First-principles data

We ran LAK on Ga₆AsP₄N (space group No. 1) (remark: doubtful: it includes the strain energy of another functional's geometry) and found that its energy of mixing ΔE_mix (reference states: Ga₃P₂N and Ga₃AsP₂, both in space group Cc) is 38.11 meV atom⁻¹.